First-principles data

- tetragonal Fe₈S₄Te₃Se (space group I4mm): r2SCAN+D3(BJ) cell volume per atom 18.2 A^3/atom
- tetragonal Y₄Hf₃ (space group I4/mmm): r2SCAN cell volume per atom 27.8 A^3/atom
- tetragonal Sc₃Ru₂Au (space group P4/mmm): r2SCAN cell volume per atom 17.2 A^3/atom
- orthorhombic Pb₄SnSe₅ (space group Immm): PBEsol cell volume per atom 28.0 A^3/atom